DFT results

[LAK] InTaO4 in C2/m: theoretical band gap = 4.16 eV
[DFT (PBEsol)] Cd₆S₅O in R3: theoretical band gap = 0.53 eV
[HSE06 hybrid DFT] Sr5TeSe4 in I4/mmm: theoretical band gap = 2.75 eV
[HISS] K2CuNbSe4 in Fddd, (100) surface, 5.7 Å film: theoretical band gap = 1.45 eV
[r2SCAN meta-GGA] (1 0 0) V₃C surface in Pmmn, 4.1 Å film: theoretical band gap = 0.00 eV
[DFT (PBEsol)] Al₂Ti₂Hf, slab cut parallel to the (100) plane, about 7 Å thick (on the ordered crystal's own axes), with Mg for the outermost Al: theoretical band gap = 0.00 eV
[DFT (PBEsol)] (1 0 0) Cr₂La₂CSi₂ surface in I4/mmm, 6.0 Å film: theoretical band gap = 0.00 eV
[HISS] (0 1 0) WYO₄ surface in C2/c, 5.5 Å film (remark: doubtful: the cell's symmetry or starting geometry may have kept it from a lower structure): theoretical band gap = 0.00 eV
[HISS] NiPt₂Y₃ in P2₁/m: theoretical band gap = 0.00 eV
[DFT (PBEsol)] NdScGe in I4/mmm, (001) surface, 7.9 Å film: theoretical band gap = 0.00 eV
[rev-vdW-DF2] V2MoSi in P42/mmc: theoretical band gap = 0.00 eV
[r2SCAN+rVV10+SOC] Cu₅Au₄Pt in P4/mmm: theoretical band gap = 0.00 eV
[HSE06 hybrid DFT] Hf2NiAg3 in P4mm, (110) surface, 4.8 Å film: theoretical band gap = 0.00 eV
[r2SCAN meta-GGA] Sc3Ru2NiSn3 in P-62m, (10-10) surface, 19.2 Å film: theoretical band gap = 0.00 eV
[HSE06 hybrid DFT] (0 0 1) SnGeO₄ surface in C2/m, 22.3 Å film: theoretical band gap = 4.10 eV
[HSE06 hybrid DFT] (112̄0) Zn₂HgS₃ surface in R3m, 5.8 Å film: theoretical band gap = 2.94 eV